Calculated properties

Crystal	Space group	System	Theory	Remark	Result
IrAsTe	Pca21	(010) surface, 6.2 Å film	HISS+SOC	doubtful: the step to a band edge, which was taken from another method's bands, may not hold here	ionization potential (IP) 5.6 eV
MnFe3Co2	Cmmm	(1 0 0) facet, 7.9 Å thick film	r²SCAN+rVV10	-	net magnetic moment μ 2.6 μ_B/atom
RuCo2Ni3Al6	Pmm2	neutral Ni-site vacancy (VNi) (next to 8 Al, 2 Co, 3 Ni and 1 Ru), 24-atom supercell	PBEsol	-	mean outward displacement of first-shell atoms from the defect site -0.015 Å; max. displacement of host atoms 0.112 Å
BaAgBi	P4/nmm	(1 0 0) facet, 10.0 Å thick film	HSE06	-	ionization potential (IP) 3.2 eV
TaPt9Cu2	P4/mmm	Nb substituting for Ta (NbTa), site fraction 1/4	N12	-	near-Fermi-level density of states (DOS, window half-width ≈ 0.4 eV) 0.868 states/eV per atom
NaAg2TlSe2	P-3m1	(11-20) facet, 11.1 Å thick film	HISS+SOC	-	electron affinity (EA) 3.8 eV
LaPd2Ge	Pnma	Cd substituting for Pd (CdPd), site fraction 1/16	r²SCAN+SOC	-	near-Fermi-level density of states (DOS, window half-width ≈ 0.4 eV) 0.417 states/eV per atom
arsenopyrite-type RhP2	P21/c	-	v2-sregTM	-	onset energy of strong light absorption (abs. coeff. 10/μm) 1.330 eV; reflectance at 589 nm 47.80 %; index of refraction n for 589 nm light 5.099; imaginary part of the refractive index at 589 nm 1.368; index of refraction n for 193 nm light 1.800; imaginary part of the refractive index at 193 nm 2.271
MgScRuIrZn2	P1	-	PBEsol	-	formation enthalpy -0.3 eV atom⁻¹
Mg2MnCdS2Te2	Cm	-	SevenNet-0 (machine-learned potential)	-	bulk modulus K 43 GPa
Ir3Pt	C2/m	Ni substituting for Pt, 1 in 9	r2SCAN	-	ΔE_sub -0.2 eV
Ti2TaRuAl4	Pmm2	neutral Ti-on-Ta antisite defect (TiTa), supercell size: 32 atoms, reference: pure elements	r2SCAN	-	E_f -0.5 eV
TaSn3S2Se6	P2/m	2D form, thickness 1 layer	LDA	-	calculated band gap 0.0 eV
La3IrO7	Cmcm	-	optPBE-vdW	-	near-Fermi-level density of states (DOS, window half-width ≈ 0.4 eV) 0.385 states/eV per atom; spin polarization around the Fermi energy -41.97 %; largest single-site spin moment (m_max) 1.078 μB
CsBr3	R-3m	Se substituting for Br (2-fold site), 1 in 24	AM05	-	net μ_spin per cell 0.999 μB; largest single-site spin moment (m_max) 0.419 μB
ordered In0.2Ga0.2Al0.6As	Cm	(0 1 0) facet, 8.1 Å thick film	HSE06	-	calculated band gap 1.8 eV